First-principles data

| compound | case | functional | remark | log10 of the reactive sticking probability at 300 °C, assuming no blocking by the layer |
|---|---|---|---|---|
| bond-breaking step MoO$_{2}$Cl$_{2}$* → MoO$_{2}$Cl* + Cl* on oxygen-precovered molybdenum (321), 10.8 O nm⁻² | simulation cell of 1.11 nm² in the surface plane | harmonic transition-state theory on RPBE//rev-vdW-DF2 | the layer rearranges into a higher form than its reference, and a lower one may exist; may be too fast, as any rise to the separated fragments isn't counted; further bonds break past the saddle | -4.2 |